Simulation summary

CoNiAs2 in Pnnm, (010) surface, 12.5 Å film by DFT (r2SCAN) => theoretical E$_g$ 0.0 eV